{"compound": "PuRh2Si2", "space_group": "I4/mmm", "method": "r²SCAN", "remark": "not the ground state; doubtful: the cells may be in different spin or electronic states, so their differences needn't come from the stated change", "net magnetic moment μ [μB/atom]": 1.1}
{"compound": "Mn3Pt2Fe3", "space_group": "#166", "system": "under an applied pressure of 4.5 GPa", "method": "MS0", "remark": "not the ground state; doubtful: the cells may be in different spin or electronic states, so their differences needn't come from the stated change", "net magnetic moment μ [μB/atom]": 1.9}
{"compound": "FePt2B", "space_group": "#62", "method": "GGA-PBEsol", "net magnetic moment μ [μB/atom]": 0.7}
{"compound": "Ru3CoCu6Al2", "space_group": "#8", "system": "uniaxial ε_[010] = +4.5%, ε_⊥ = 0", "method": "HSE", "net magnetic moment μ [μB/atom]": 0.4}
{"compound": "MnCo2Pb", "space_group": "Fm-3m", "system": "+1.5% uniaxial strain along [001], other dimensions held", "method": "r²SCAN", "net magnetic moment μ [μB/atom]": 1.4}
{"compound": "Pt4Ni3Sn", "space_group": "#139", "system": "alternating spin-up and spin-down (100) planes", "method": "GGA-PBEsol", "net magnetic moment μ [μB/atom]": 0.0}
{"compound": "Ni2CoAl3", "space_group": "#156", "method": "HSE03", "net magnetic moment μ [μB/atom]": 0.4}
{"compound": "Mn2Co5Pt", "space_group": "P4mm", "method": "MS-PBEl", "net magnetic moment μ [μB/atom]": 2.0}